PBEsol+D3(BJ) gives Ga2AlInS6 (space group #146) a mean atomic volume of 18.5 Å³ per atom.